First-principles data

crystal & system & method & remark & E$_{seg}$^FS (substitutional site in bulk Au → most stable site on either fracture surface, negative = bound) [eV] \\
\hline
chlorine impurity at the CSL Σ5 (210)[001] symmetric tilt boundary in fcc gold & one impurity atom per 0.76 nm² & r2SCAN meta-GGA & not checked against measurements & -2.54 \\